Calculated properties

a mean-field microkinetic model on rev-vdW-DF2 (worse than guessing on published processes) gives Ni(CH2CHCH2)2 + O2 + CH3OH thermal ALD of Ni on an Ni(111) substrate, reactants dosed in the order listed (doses: 10 Pa for 2 s then 100 Pa for 10 s then 100 Pa for 10 s, with 5 s purges) (remark: this model missed its lab check; may miss an oxide, with no Hubbard U; the model has no sink for the precursor's carbon, so any that stays limits growth; saturation is unsure, as dense layers rebuild the surface; by-products leave only because the model's crowding weakens their binding; unlimited, CVD-like growth from an endless supply of gas, with solid C favoured) a net Ni growth per cycle at 300 °C of 3.6 atoms/nm² and a net Ni growth per cycle at 400 °C of 8.9 atoms/nm².

a mean-field microkinetic model on optB88-vdW//rev-vdW-DF2 (worse than guessing on published processes) predicts that the thermal ALD process for NiSi with Ni(CO)4 as the first precursor and SiH2I2 as the second reactant on Ni- and Si-co-terminated NiSi(111) (doses: 10 Pa for 2 s then 100 Pa for 10 s, with 5 s purges) (remark: this model missed its lab check; growth from the precursor alone may be false; the model has no sink for the precursor's carbon, so any that stays limits growth; some by-products' volatility is assumed; unlimited, CVD-like growth from an endless supply of gas, off the film's composition, with solid C favoured) has a net Ni growth per cycle at 300 °C of 0.91 atoms/nm², a net Si growth per cycle at 300 °C of 0.076 atoms/nm², a net Ni growth per cycle at 400 °C of 25 atoms/nm² and a net Si growth per cycle at 400 °C of 4.2 atoms/nm².